When Sb incorporated on the Pt sublattice in Sr3ZnPtO6 (strontium zinc platinum oxide) (R-3c) (substitution level 1/4) is calculated with mBEEF (remark: doubtful: it includes the strain energy of another functional's geometry), the ΔE_sub is -0.74 eV.

We ran r2SCAN meta-GGA on the (100) surface plane of Fe-Pt compound FePt3 (I4/mmm) (film 5.8 angstroms in thickness) and found that its density of states within about 0.2 eV of the Fermi energy is 0.957 states/eV per atom, its spin polarization near the Fermi level is -40.14 % and its maximum spin magnetic moment on a single atom is 3.506 μ_B.

We ran DFT (PBEsol) on a (11-20) film of CoNiCu3 (about 7 Å thick, with Pt for the outermost Co) and found that its work function is 4.65 eV.

We ran DFT-LDA on a sheet of V2O5 (P21/c) (1 layer) (remark: doubtful: it includes the strain energy of another functional's geometry) and found that its heat of formation is -2.39 eV atom⁻¹.

We ran HSE06 hybrid DFT on Sc incorporated on the Ge sublattice (7-fold site) in Pt3Ge2 (platinum germanide) (Cmcm) (substitution level 1/12) and found that its ΔE_sub is -1.17 eV.

We ran HSE06 hybrid DFT on a neutral missing N atom (site 3 of 3) in Hf3Zr2C2N3 (I4mm) (50-atom host supercell, chemical potentials taken from the elemental phases) (remark: doubtful: it includes the strain energy of another functional's geometry) and found that its formation enthalpy is 3.37 eV.

When the (010) orthorhombic YbF3 surface (film 10.1 angstroms in thickness) is calculated with DFT (PBEsol) (remark: 4f levels left out), the E_vac − E_CBM is 2.32 eV.

When Cu incorporated on the Mg sublattice in MgSc2SnO6 (magnesium scandium tin oxide) (R3) (substitution level 1/4) is calculated with DFT-LDA (remark: doubtful: it includes the strain energy of another functional's geometry), the ΔE_sub is 5.59 eV.

When ordered Mg0.75Hg0.25Se (Pmn21) is calculated with HSE06 hybrid DFT, the calculated largest spacing between adjacent energy levels near the Fermi level is 2.526 eV and the calculated energy of the lowest unoccupied state relative to the highest occupied state is 2.526 eV.

We ran r2SCAN meta-GGA on Pt incorporated on the Si sublattice in A15 Cr3Si (substitution level 1/8) and found that its a is 4.502 Å, its avg. dopant–NN distance (12 neighbors) is 2.573 Å and its ΔV_atom/V_atom is 1.490 %.

We ran MN15-L on MoSi2-type Cr2Al and found that its density of states within about 0.4 eV of the Fermi energy is 0.702 states/eV per atom.

When the Sr-Rh-Zn-In compound SrRhZnIn (R3m) is calculated with DFT (PBEsol) (remark: without LO-TO splitting), the highest phonon wavenumber at q = 0 (without LO–TO splitting) is 205 cm⁻¹.

We ran r2SCAN meta-GGA on the (001) surface plane of W-Rh compound WRh3 (Pmmn) (film 9.5 angstroms in thickness) and found that its mean distance to the closest neighbouring atom is 2.636 Å, its distance between the top and bottom atomic planes of the slab is 7.750 Å and its minimum distance between any two atoms is 2.618 Å.

When the Ta-Ir compound TaIr5 (Cmmm) is calculated with MACE-MPA-0 (machine-learned potential), the atomic volume is 14.9 Å³/atom.

When the (001) surface of CeRuSn (C2/m) (14.4 Å film) is calculated with DFT (PBEsol), the work function is 4.16 eV.

We ran HSE06 hybrid DFT on the Fe-Pt-Zn compound FePt4Zn (P4/mmm) and found that its net magnetization is 0.71 μB per atom.